We ran HSE06 hybrid DFT on oxygen in an interstitial position in Al8SbAs7 [F-43m, no. 216] (an ordered alloy) and found that its nearest-neighbour O–Al distance, charge state +1 is 1.81 Å, its nearest-neighbour O–Al distance, charge state 0 is 1.92 Å, its nearest-neighbour O–Al distance, charge state -1 is 1.92 Å and its nearest-neighbour O–Al distance, charge state -2 is 1.97 Å.